{"formula": "hydrogenated a-SiCN containing 39 atom % H (Si36N22C28H54 supercell)", "case": "one NH3 molecule, at one cell's bottleneck, centred 1.84 Å from the nearest atom of the undisturbed glass, closest contact H to H 1.97 Å", "xc": "r²SCAN on r²SCAN+rVV10 geometries", "remark": "not checked against measurements; the glass is a bond-switching model", "permeation energy barrier ΔE_perm (top of the easiest pathway through the glass, with the free gas as zero) [eV]": 0.19, "energy barrier for diffusion along the easiest path through the glass (highest point minus lowest-energy site) [eV]": 0.45}
{"formula": "a-C:H with 36 at.% H (modeled as C96H54)", "case": "one Ne atom, at one cell's bottleneck, in a ring of 27 C atoms, centred 1.46 Å from the nearest atom of the undisturbed glass, closest contact Ne to H 1.97 Å", "xc": "r²SCAN+rVV10", "remark": "not checked against measurements; the glass is a bond-switching model", "permeation energy barrier ΔE_perm (top of the easiest pathway through the glass, with the free gas as zero) [eV]": 0.77, "energy barrier for diffusion along the easiest path through the glass (highest point minus lowest-energy site) [eV]": 0.85, "ZPE correction to the activation energy of permeation [eV]": 0.03}
{"formula": "non-crystalline SiO2 with 1 mol of OH per 6 mol of Si (simulation cell Si36O75H6)", "case": "one N2 molecule, at one cell's bottleneck, in a ring of 7 Si and 7 O atoms, centred 2.01 Å from the nearest atom of the undisturbed glass, closest contact N to O 2.50 Å", "xc": "r²SCAN+rVV10", "remark": "not checked against measurements; the glass is a bond-switching model", "permeation energy barrier ΔE_perm (top of the easiest pathway through the glass, with the free gas as zero) [eV]": 1.11, "energy barrier for diffusion along the easiest path through the glass (highest point minus lowest-energy site) [eV]": 1.37, "ZPE correction to the activation energy of permeation [eV]": 0.06}
{"formula": "amorphous AlN", "case": "one H2 molecule, at one cell's bottleneck, in a ring of 3 Al and 3 N atoms, centred 1.74 Å from the nearest atom of the undisturbed glass, closest contact H to N 1.70 Å", "xc": "PBE0-D3(BJ) on r²SCAN+rVV10 geometries", "remark": "not checked against measurements; a learned potential made the glass; for the intact gas, which may also react with the glass", "permeation energy barrier ΔE_perm (top of the easiest pathway through the glass, with the free gas as zero) [eV]": 4.23, "energy barrier for diffusion along the easiest path through the glass (highest point minus lowest-energy site) [eV]": 3.79}
{"formula": "HfO2 with an amorphous structure", "case": "one Kr atom, at one cell's bottleneck, in a ring of 6 Hf and 6 O atoms, centred 0.51 Å from the nearest atom of the undisturbed glass, closest contact Kr to Hf 2.55 Å", "xc": "r²SCAN+rVV10", "remark": "not checked against measurements; a learned potential made the glass; bonds of the glass change; one of the path's saddles is unconfirmed, so the barrier may be too low; a lower path may be missing", "permeation energy barrier ΔE_perm (top of the easiest pathway through the glass, with the free gas as zero) [eV]": 6.42, "energy barrier for diffusion along the easiest path through the glass (highest point minus lowest-energy site) [eV]": 3.83, "ZPE correction to the activation energy of permeation [eV]": 0.03}
{"formula": "bridged organosilica glass (SiCOH) with 25% CH2 and 75% O bridges (simulated as Si32C16O48H32)", "case": "one N2 molecule, at one cell's bottleneck, in a ring of 12 Si, 3 C and 9 O atoms, centred 1.72 Å from the nearest atom of the undisturbed glass, closest contact N to H 2.23 Å", "xc": "r²SCAN+rVV10", "remark": "not checked against measurements; the glass is a bond-switching model", "permeation energy barrier ΔE_perm (top of the easiest pathway through the glass, with the free gas as zero) [eV]": 0.21, "energy barrier for diffusion along the easiest path through the glass (highest point minus lowest-energy site) [eV]": 0.45, "ZPE correction to the activation energy of permeation [eV]": 0.03}
{"formula": "Ta2O5 with an amorphous structure", "case": "one H2 molecule", "xc": "rev-vdW-DF2 on r²SCAN+rVV10 geometries", "remark": "not checked against measurements; a learned potential made the glass; in some cells a lower path may be missing, or the top is approximate, as no saddle converged", "median permeation activation energy E_P (5 cells, maximum along the most favorable pathway through the glass, measured from the free gas) [eV]": 1.22, "median migration energy E_m of 5 model cells (deepest site to the peak of the lowest-barrier path across the glass) [eV]": 1.28}
{"formula": "amorphous SiC:H with a hydrogen content of 42 at.% (simulation cell Si40C44H60)", "case": "one H2O molecule, at one cell's bottleneck, centred 1.59 Å from the nearest atom of the undisturbed glass, closest contact H to H 1.77 Å", "xc": "PBE0-D3(BJ) on r²SCAN+rVV10 geometries", "remark": "not checked against measurements; the glass is a bond-switching model; what the saddle joins is unconfirmed; the barrier is only a lower bound for its path; a lower path may be missing", "permeation energy barrier ΔE_perm (top of the easiest pathway through the glass, with the free gas as zero) [eV]": 0.40, "energy barrier for diffusion along the easiest path through the glass (highest point minus lowest-energy site) [eV]": 0.77}
{"formula": "amorphous Si4O5N2", "case": "one H2O molecule, at one cell's bottleneck, in a ring of 8 Si, 3 N and 5 O atoms, centred 2.07 Å from the nearest atom of the undisturbed glass, closest contact H to O 1.73 Å", "xc": "rev-vdW-DF2 on r²SCAN+rVV10 geometries", "remark": "not checked against measurements; a learned potential made the glass; for the intact gas, which may also react with the glass; a lower path may be missing", "permeation energy barrier ΔE_perm (top of the easiest pathway through the glass, with the free gas as zero) [eV]": 1.00, "energy barrier for diffusion along the easiest path through the glass (highest point minus lowest-energy site) [eV]": 1.56}
{"formula": "amorphous SiN:H containing 20 at.% hydrogen (modeled as Si44N62H26)", "case": "one CO molecule, at one cell's bottleneck, in a ring of 9 Si and 9 N atoms, centred 1.87 Å from the nearest atom of the undisturbed glass, closest contact C to H 1.84 Å", "xc": "rev-vdW-DF2 on r²SCAN+rVV10 geometries", "remark": "not checked against measurements; the glass is a bond-switching model; for the intact gas, which may also react with the glass", "permeation energy barrier ΔE_perm (top of the easiest pathway through the glass, with the free gas as zero) [eV]": 1.15, "energy barrier for diffusion along the easiest path through the glass (highest point minus lowest-energy site) [eV]": 1.60}
{"formula": "Si27C18O45H54 supercell representing low-k OSG (SiCOH) with 2 terminal methyls per 3 Si", "case": "one Xe atom", "xc": "r²SCAN on r²SCAN+rVV10 geometries", "remark": "not checked against measurements; the glass is a bond-switching model; in some cells the top is approximate, as no saddle converged, or one of the path's saddles is unconfirmed, so the barrier may be too low, or a lower path may be missing", "median permeation activation energy E_P (5 cells, maximum along the most favorable pathway through the glass, measured from the free gas) [eV]": 0.76, "median migration energy E_m of 5 model cells (deepest site to the peak of the lowest-barrier path across the glass) [eV]": 0.67}
{"formula": "densified a-SiO2", "case": "one H2 molecule, at one cell's bottleneck, in a ring of 6 Si and 6 O atoms, centred 1.85 Å from the nearest atom of the undisturbed glass, closest contact H to O 2.06 Å", "xc": "r²SCAN on r²SCAN+rVV10 geometries", "remark": "not checked against measurements; the glass is a bond-switching model", "permeation energy barrier ΔE_perm (top of the easiest pathway through the glass, with the free gas as zero) [eV]": 1.14, "energy barrier for diffusion along the easiest path through the glass (highest point minus lowest-energy site) [eV]": 1.09}